Calculated properties

## I12 Ir1 La7 (No. 148)
r²SCAN+rVV10 results
band centre from the valence band top (filled shells, I 5p): -4.25 eV

## Ag2 Br8 Sr1 Th1 (No. 2)
r²SCAN+rVV10 results
band centre from the valence band top (filled shells, Br 4p): -2.28 eV